Simulation summary

* Cr2N3Zn (space group #71), (0 1 0) face: r2SCAN surface formation energy 1.34 J m⁻²
* Ga4Se3 (space group #58), (1 0 0) face: r²SCAN+rVV10 surface formation energy 0.36 J m⁻²
* CHf4N3 (space group #65), (2 0 1) face: r2SCAN surface formation energy 1.74 J m⁻²
* As4Br4Cl2F7ORb3 (space group #1), (1 -2 1) face: r2SCAN surface formation energy 0.08 J m⁻²